{"formula": "tetragonal MgMoO4", "sg": "I4_1/a", "xc": "r2SCAN", "remark": "doubtful", "direction-averaged hole mass mh (harmonic mean) [m₀]": 1.795}